Computed values

- ScH2/β-Ga2O3 (-201) Schottky contact: r2SCAN meta-GGA specific interface energy γi -4.26 J/m²
- NaHoS2 (10-14)/c-BN (100): r2SCAN+rVV10 with HSE06 band edges (remark: 4f levels left out) barrier height for holes going from the film to the substrate -0.37 eV, barrier height for electrons going from the substrate to the film -3.05 eV
- ScIr/SiGe (110) Schottky contact: r2SCAN with HSE06 band edges (remark: this method failed its lab check) Ec − EF at the interface 0.58 eV, EF − Ev at the interface 0.45 eV
- P4/mmm FePt(001) on Fm-3m TaC(100): r2SCAN+rVV10 work of separation 3.43 J/m², minimum interfacial distance 1.96 Å, CPD 0.70 eV